Computed values

When ZnPb3 (space group I4/mmm, No. 139) is calculated with MACE-MPA-0 (machine-learned potential), the formation energy from the elements is 0.12 eV per atom. As measured, Sc2O3 (Ia-3) has a formation enthalpy of -1908.7 kJ/mol (298 K). When A-type Sc2O3 is calculated with DFT (PBEsol), the formation energy from the elements is -3.55 eV per atom. We ran r2SCAN+rVV10 on Ge2SbGaS5 (space group P3m1) (remark: doubtful: it includes the strain energy of another functional's geometry) and found that its formation energy from the elements is -0.37 eV per atom. We ran DFT (LDA) on MnFe2Ni3 (space group P4/mmm) and found that its formation energy from the elements is -0.01 eV per atom. When Al2GaSb2As (space group P3m1) is calculated with DFT (PBEsol), the formation energy from the elements is -0.16 eV per atom. When TiTaNbRu3 (space group Amm2, No. 38) is calculated with DFT (r2SCAN), the formation energy from the elements is -0.48 eV per atom. When InAlO3 (space group C2/m, No. 12) is calculated with DFT (LDA), the formation energy from the elements is -2.58 eV per atom. We ran SevenNet-0 (machine-learned potential) on WMo2N3 (space group P-3m1) and found that its formation energy from the elements is -0.40 eV per atom. We ran LAK on YSc5N6 (space group Pmmm, No. 47) (remark: doubtful: it includes the strain energy of another functional's geometry) and found that its formation energy from the elements is -2.03 eV per atom. When TiWO5 (space group Amm2, No. 38) is calculated with revPBE (remark: doubtful: it includes the strain energy of another functional's geometry), the formation energy from the elements is -2.29 eV per atom. When Ru4Pb3Si (space group R3) is calculated with DFT (PBE) (remark: doubtful: it includes the strain energy of another functional's geometry), the formation energy from the elements is 0.37 eV per atom. We ran PBE+D3 on PbSn9 (space group C2, No. 5) (remark: doubtful: it includes the strain energy of another functional's geometry) and found that its formation energy from the elements is 0.03 eV per atom.